Simulation summary

W2MnPtNi2 (P4mm) by r2SCAN+SOC (remark: not the ground state) -> density of states within about 0.2 eV of the Fermi level 0.580 states/eV per atom, largest spin moment on one atom 3.712 μB, largest orbital moment on one atom, in size 0.018 μB
Sc2TaC2 (C2/c, No. 15), -2% isotropic strain within the (001) plane by r2SCAN-L -> density of states within about 0.2 eV of the Fermi level 0.357 states/eV per atom
URuGa5 (P4/mmm, No. 123), under +1.2% shear between [110] and [001] by DFT-PBEsol (remark: not the ground state) -> density of states within about 0.2 eV of the Fermi level 0.836 states/eV per atom, spin polarisation near the Fermi level 6.26 %, largest spin moment on one atom 1.305 μB, energy relative to the unstrained cell 0.736 meV/atom, shear stress 1.116 GPa
Ti2MnRh2AuGa2 (P-4m2, No. 115) by mBEEF -> density of states within about 0.2 eV of the Fermi level 0.405 states/eV per atom
alpha-Sr2VO4 by DFT-PBEsol -> density of states within about 0.2 eV of the Fermi level 0.325 states/eV per atom, spin polarisation near the Fermi level 82.51 %, largest spin moment on one atom 0.588 μB
Pt2Cu3 (R-3m, No. 166) by rVV10 -> density of states within about 0.2 eV of the Fermi level 0.494 states/eV per atom
AlB2-type NbB2 (P6/mmm), +4.5% shear strain between [1-100] and [11-20] by DFT-PBEsol -> density of states within about 0.2 eV of the Fermi level 0.335 states/eV per atom, mean Fermi velocity 8.207 10⁵ m/s, energy relative to the unstrained cell 14.43 meV/atom, shear stress 11.23 GPa
IrCo2CuGa4 (R-3m) by DFT-PBEsol -> density of states within about 0.2 eV of the Fermi level 0.519 states/eV per atom, shear modulus (Hill average) 31.03 GPa, Young's modulus (Hill average) 88.26 GPa, elastic constant C11 285.9 GPa, elastic constant C12 148.7 GPa, elastic constant C13 127.1 GPa
TiRu2MoN4 (P3m1) by DFT-PBEsol -> density of states within about 0.2 eV of the Fermi level 0.733 states/eV per atom
TiW5 (C2/m) by DFT (LDA) -> density of states within about 0.2 eV of the Fermi level 0.421 states/eV per atom
Ag3Sn2 (C2/m) by DFT-HSE06 -> density of states within about 0.2 eV of the Fermi level 0.314 states/eV per atom
Cd8GaSi (P1, No. 1) by AM05 (remark: doubtful) -> density of states within about 0.2 eV of the Fermi level 0.301 states/eV per atom